ordered YSc$_{0.5}$In$_{0.5}$N$_{2}$ [Cm], -0.75% uniaxial strain along [100] by DFT (LDA) → hole eff. mass (directional harmonic avg.) 0.604 m₀
GeHf$_{2}$N$_{4}$ [R3m] by DFT (LDA) → cell volume per atom 12 Å^3/atom